When Cu6IrNi [P4/mmm] (biaxial ε_∥ = +1%, (001) plane) is calculated with PET-OMat-S (machine-learned potential), the E(ε) − E(0) is 0.597 meV/atom and the mean in-plane stress (negative in compression) is 0.714 GPa. When ruthenium (Ru) (shear strain of +3.38% between the [1-100] and [0001] directions) is calculated with PET-OMAD-S (machine-learned potential), the E(ε) − E(0) is 8.367 meV/atom and the shear stress component is 5.878 GPa.